DFT results

Calculations on an In atom (bonded to 5 O; 3.59 Å from the defect) at interstitial H (charge -1; as a hydroxyl; nearest metals Zn at 2.3 Å, Zn at 2.6 Å, In at 2.9 Å, In at 3.0 Å and In at 3.3 Å) in low-density a-InGaZnO4 (ρ = 5.24 g/cm³) with HSE06 on r²SCAN geometries (remark: such values missed their lab check, which had only other elements; a learned potential made the glass; metals trap two of the electrons, and in HSE06 such forms are almost never as stable as charge +1) yield a quadrupole coupling C_Q of ¹¹⁵In of -290 MHz.